Simulation summary

compound, symmetry, functional, elastic constant C33 [GPa], elastic constant C44 [GPa], Poisson's ratio (Hill average), longitudinal speed of sound in a polycrystal [km/s], transverse speed of sound in a polycrystal [km/s], elastic Debye temperature [K]
RbTlZn2Bi2, P-3m1, r2SCAN, 25.14, 12.27, 0.257, 2.541, 1.454, 149.4